DFT results

interstitial H in amorphous InGaZnO4 by HSE06 + transition-state theory with r2SCAN prefactors (remark: a learned potential made the glass; the activation energy is too high, to judge by measurements) → standard deviation over samples of the activation energy of the defect's diffusivity (charge +1, 100 to 400 °C) 0.16 eV